* BaBi2Ga2O7 (C2, No. 5): DFT-r2SCAN refractive index with the optical electric field at polar angle 3° from the z-axis and azimuthal angle 180° from the x-axis 1.811, refractive index n_b (E ∥ b) 1.971, refractive index with the optical electric field at polar angle 87° from the z-axis and azimuthal angle 0° from the x-axis 1.980
* SrBi2Ta2O9 (Cmc21): DFT-r2SCAN index of refraction for a-polarized light 2.154, refractive index n_b (E ∥ b) 2.090, refractive index n_c (E ∥ c) 2.136; vs lab value: SrBi2Ta2O9 (Cmc21): refractive index 2.25 (film, at 1064 nm)